Computed values

Compound & Symmetry & System & Method & Remark & A_iso(¹³C) [MHz] & b(¹³C) (where A∥ = a + 2b) [MHz] \\
\hline
3C-SiC & F-43m & W on Si's site, 3C polytype, charge +1, spin 1/2, about D2d symmetry, nucleus: C with 4 Si at 1.88 to 1.89 Å, 3.63 Å from the atom with the most spin, mean of 4 alike & r2SCAN on HSE06 geometries & in a test radical the isotropic part was over 25% off the all-electron value & -1.12 & 0.21 \\